Calculated properties

[r²SCAN] Sr2AgAu3Al4 (space group P-4m2): stiffness coefficient c11 = 128 GPa, stiffness coefficient c12 = 37.7 GPa, stiffness coefficient c13 = 68.1 GPa, stiffness coefficient c33 = 109 GPa, stiffness coefficient c44 = 35.3 GPa, stiffness coefficient c66 = 24.4 GPa
[r²SCAN] Mg₅AuIn (space group P4/mmm, no. 123): stiffness coefficient c11 = 103 GPa, stiffness coefficient c12 = 17.7 GPa, stiffness coefficient c13 = 41.5 GPa, stiffness coefficient c33 = 70.6 GPa, stiffness coefficient c44 = 42.1 GPa, stiffness coefficient c66 = 24.8 GPa
[r²SCAN] Mg₂CoRuAs₂ (space group Ibam, no. 72): stiffness coefficient c11 = 202 GPa, stiffness coefficient c12 = 72.3 GPa, stiffness coefficient c13 = 60.2 GPa, stiffness coefficient c22 = 184 GPa, stiffness coefficient c23 = 64.1 GPa, stiffness coefficient c33 = 193 GPa
[r²SCAN] Cu5Au5Al2 (space group C2/m): stiffness coefficient c44 = 58.4 GPa, stiffness coefficient c55 = 43.3 GPa, stiffness coefficient c66 = 58.0 GPa, stiffness coefficient c15 = 0.0 GPa, stiffness coefficient c25 = -4.9 GPa, stiffness coefficient c35 = 3.7 GPa
[r²SCAN] SrPd₂Zn₃ (space group P6/mmm, no. 191): stiffness coefficient c11 = 123 GPa, stiffness coefficient c12 = 52.0 GPa, stiffness coefficient c13 = 75.6 GPa, stiffness coefficient c33 = 169 GPa, stiffness coefficient c44 = 39.0 GPa
[r²SCAN] Y2RuB6 (space group Pbam): stiffness coefficient c11 = 447 GPa, stiffness coefficient c12 = 56.6 GPa, stiffness coefficient c13 = 107 GPa, stiffness coefficient c22 = 485 GPa, stiffness coefficient c23 = 89.1 GPa, stiffness coefficient c33 = 413 GPa
[r2SCAN+U] Mn₄B₂S₆O₂₅ (space group P3̄, no. 147): stiffness coefficient c15 = 0.2 GPa
[r²SCAN] Ca2SnS4 (space group Pbam): stiffness coefficient c44 = 40.6 GPa, stiffness coefficient c55 = 34.5 GPa, stiffness coefficient c66 = 33.1 GPa
[r2SCAN+U] ZnNiRhO₄ (space group Imma, no. 74): stiffness coefficient c44 = 75.9 GPa, stiffness coefficient c55 = 69.6 GPa, stiffness coefficient c66 = 43.2 GPa
[r2SCAN+U] Sr₄CoSbO₈ (space group Cmmm, no. 65): stiffness coefficient c44 = 56.3 GPa, stiffness coefficient c55 = 78.8 GPa, stiffness coefficient c66 = 61.0 GPa
[r²SCAN] NiTi₃S₆ (space group P3̄1c, no. 163): stiffness coefficient c11 = 162 GPa, stiffness coefficient c12 = 31.8 GPa, stiffness coefficient c13 = 29.6 GPa, stiffness coefficient c33 = 120 GPa, stiffness coefficient c44 = 42.2 GPa, stiffness coefficient c15 = 8.5 GPa
[r2SCAN+rVV10] Ba₂ZnGaN (space group P2₁/m, no. 11): stiffness coefficient c46 = -1.0 GPa
[r²SCAN] Mg₃Ga₉Al₂ (space group Immm, no. 71): stiffness coefficient c44 = 21.0 GPa, stiffness coefficient c55 = 14.2 GPa, stiffness coefficient c66 = 10.2 GPa
[r2SCAN+U] Cs₂Fe(SO₄)₂·6H₂O (space group P2₁/c, no. 14): stiffness coefficient c46 = -0.2 GPa
[r²SCAN] Sc2Se3 (space group Fddd): stiffness coefficient c11 = 87.8 GPa, stiffness coefficient c12 = 27.3 GPa, stiffness coefficient c13 = 33.4 GPa, stiffness coefficient c22 = 107 GPa, stiffness coefficient c23 = 20.6 GPa, stiffness coefficient c33 = 108 GPa
[r2SCAN+rVV10] SrTe2 (space group Pnma): stiffness coefficient c44 = 24.5 GPa, stiffness coefficient c55 = 23.0 GPa, stiffness coefficient c66 = 40.2 GPa
[r2SCAN+rVV10] BaCaZnSe₃ (space group Cmcm, no. 63): stiffness coefficient c11 = 88.8 GPa, stiffness coefficient c12 = 32.5 GPa, stiffness coefficient c13 = 17.1 GPa, stiffness coefficient c22 = 66.4 GPa, stiffness coefficient c23 = 19.5 GPa, stiffness coefficient c33 = 67.2 GPa
[r²SCAN] YPt₄In₆ (space group I4̄2m, no. 121): stiffness coefficient c11 = 195 GPa, stiffness coefficient c12 = 61.8 GPa, stiffness coefficient c13 = 69.0 GPa, stiffness coefficient c33 = 204 GPa, stiffness coefficient c44 = 49.2 GPa, stiffness coefficient c66 = 39.1 GPa
[r²SCAN] SrLaRh₄ (space group F4̄3m, no. 216): stiffness coefficient c11 = 179 GPa, stiffness coefficient c12 = 109 GPa, stiffness coefficient c44 = 52.1 GPa
[r²SCAN] Rb₂KInF₆ (space group P2₁/c, no. 14): stiffness coefficient c11 = 50.8 GPa, stiffness coefficient c12 = 34.7 GPa, stiffness coefficient c13 = 27.6 GPa, stiffness coefficient c22 = 51.0 GPa, stiffness coefficient c23 = 22.6 GPa, stiffness coefficient c33 = 65.2 GPa
[r2SCAN+U] ErFe3(BO3)4 (space group R32): stiffness coefficient c11 = 350 GPa, stiffness coefficient c12 = 185 GPa, stiffness coefficient c13 = 110 GPa, stiffness coefficient c33 = 225 GPa, stiffness coefficient c44 = 50.0 GPa, stiffness coefficient c14 = 28.9 GPa
[r²SCAN] MgIn₃Ga (space group P1̄, no. 2): stiffness coefficient c45 = 0.1 GPa, stiffness coefficient c46 = 0.3 GPa, stiffness coefficient c56 = -1.6 GPa
[r²SCAN] Co3Pd (space group P-6m2): stiffness coefficient c11 = 326 GPa, stiffness coefficient c12 = 152 GPa, stiffness coefficient c13 = 136 GPa, stiffness coefficient c33 = 360 GPa, stiffness coefficient c44 = 76.4 GPa
[r2SCAN+U] Zn2V4O9 (space group P-1): stiffness coefficient c44 = 80.1 GPa, stiffness coefficient c55 = 68.5 GPa, stiffness coefficient c66 = 88.7 GPa, stiffness coefficient c14 = 11.7 GPa, stiffness coefficient c15 = -9.6 GPa, stiffness coefficient c16 = 4.1 GPa
[r2SCAN+rVV10] VP2S6 (space group P1): stiffness coefficient c45 = -0.2 GPa, stiffness coefficient c46 = -2.7 GPa, stiffness coefficient c56 = -0.1 GPa
[r²SCAN] Sc4GeTeSe2 (space group P2/m): stiffness coefficient c11 = 139 GPa, stiffness coefficient c12 = 42.5 GPa, stiffness coefficient c13 = 49.8 GPa, stiffness coefficient c22 = 142 GPa, stiffness coefficient c23 = 52.2 GPa, stiffness coefficient c33 = 131 GPa
[r²SCAN] Mg₂SbN (space group P6₃/mmc, no. 194): stiffness coefficient c11 = 200 GPa, stiffness coefficient c12 = 67.8 GPa, stiffness coefficient c13 = 11.9 GPa, stiffness coefficient c33 = 157 GPa, stiffness coefficient c44 = 14.6 GPa
[r2SCAN+rVV10] C₉H₉N₃O₆RbS₂V (space group P1̄, no. 2): stiffness coefficient c44 = 9.1 GPa, stiffness coefficient c55 = 4.6 GPa, stiffness coefficient c66 = 5.3 GPa, stiffness coefficient c14 = 0.3 GPa, stiffness coefficient c15 = 0.3 GPa, stiffness coefficient c16 = -0.1 GPa
[r²SCAN] NbPdAu (space group Pnma, no. 62): stiffness coefficient c44 = 118 GPa, stiffness coefficient c55 = 54.4 GPa, stiffness coefficient c66 = 110 GPa
[r2SCAN+U] CsMnP₄O₁₂ (space group P2₁, no. 4): stiffness coefficient c11 = 67.5 GPa, stiffness coefficient c12 = 20.6 GPa, stiffness coefficient c13 = 29.2 GPa, stiffness coefficient c22 = 80.7 GPa, stiffness coefficient c23 = 14.9 GPa, stiffness coefficient c33 = 52.8 GPa
[r²SCAN] ZrNb₂Al₅ (space group I4/mmm, no. 139): stiffness coefficient c11 = 190 GPa, stiffness coefficient c12 = 129 GPa, stiffness coefficient c13 = 78.7 GPa, stiffness coefficient c33 = 212 GPa, stiffness coefficient c44 = 104 GPa, stiffness coefficient c66 = 115 GPa
[r2SCAN+rVV10] Sn6Te5S (space group C2/m): stiffness coefficient c44 = 48.2 GPa, stiffness coefficient c55 = 49.1 GPa, stiffness coefficient c66 = 32.3 GPa, stiffness coefficient c15 = -23.3 GPa, stiffness coefficient c25 = 23.3 GPa, stiffness coefficient c35 = -0.4 GPa